DFT results

Task: estimate the r²SCAN+rVV10 result for Pu2FrCl7 (Cmmm, no. 65).
Answer: energy of formation -2.46 eV/atom